Formula; Symmetry; Case; Method; in-plane normal stress along [-12-10] at maximum stress (tension positive) [GPa]; Normal stress σ acting in the plane at 90° to [-12-10], at the highest point of the stress-strain curve (σ > 0 in tension) [GPa]; Shortest Ge–Te bond length at peak stress among bonds present in the unstrained crystal [angstrom]; d_max(Ge–Te) at peak stress over pairs that are neighbors at zero strain [angstrom]
GeTe; R3m, #160; polar rhombohedral structure, in uniaxial strain normal to (10-10), lateral lattice held; r²SCAN; 0.99; 0.50; 2.81; 3.37